When Sr3Pb5O8 [Cm] is calculated with rev-vdW-DF2, the electron effective mass m* is 0.33 mₑ.
We ran HSE on GaAl2P2Sb [Cm, No. 8] (remark: doubtful) and found that its electron effective mass m* is 0.34 mₑ.
We ran GGA-PBEsol on Ba3Sr2CaO6 [C2, No. 5] (remark: doubtful) and found that its electron effective mass m* is 0.53 mₑ.
When Sc4Si3GeO14 [P1] is calculated with GGA-PBEsol, the electron effective mass m* is 2.52 mₑ.